[r²SCAN] titanium iron silicide TiFeSi2 (Immm): mean Bader charge on titanium atoms = 1.35 e, mean Bader charge on iron atoms = -0.45 e, mean Bader charge on silicon atoms = -0.45 e